Computed values

According to r2SCAN ΔSCF, substitutional fluorine on the carbon site complexed with substitutional titanium on the silicon site in 4H-carborundum (#186) (4H polytype, charge -1, on the C site with 4 Si at 1.89 Å and the Si site with 4 C at 1.89 to 1.90 Å, atom: Ti with 3 C at 2.00 to 2.13 Å and 1 F at 2.04 Å, part of the defect) (remark: such values missed their lab check, which had only other elements) has an initial-state Ti 2p binding-energy shift with respect to the Ti_Si defect with charge 0 of -0.61 eV.
At the r2SCAN ΔSCF level, interstitial Ti in wurtzite GaN (P63mc) (charge +4, atom: Ti with 6 N at 1.82 to 2.68 Å and 6 Ga at 2.52 to 2.72 Å, part of the defect) (remark: such values missed their lab check, which had only other elements) shows an initial-state Ti 2p binding-energy shift with respect to the Ti_Ga defect with charge +1 of 1.78 eV.